Task: estimate the r²SCAN result for PdNiSn2 in P4mm.
Answer: theoretical E_gap 0.00 eV